| Crystal | Space group | Method | Result |
|---|---|---|---|
| CFe₂P₂Y₂ | C2/m | r2SCAN | maximum spin moment within an atomic sphere 1.60 μ_B |
| InMgScSe₃ | Cmcm | r²SCAN+rVV10 | average Bader volume of Mg 6.2 Å³; average Bader volume of Sc 11.0 Å³; average Bader volume of In 28.7 Å³; average Bader volume of Se 34.7 Å³ |
| Cr₃MgO₁₃P₃ | P2₁/m | r²SCAN+U | mean atomic volume 11.4 Å3/atom |
| GaHf₄Sb | P4/mcc | r2SCAN | average partial charge on hafnium by Bader partitioning 0.77 e; average partial charge on gallium by Bader partitioning -1.66 e; average partial charge on antimony by Bader partitioning -1.42 e |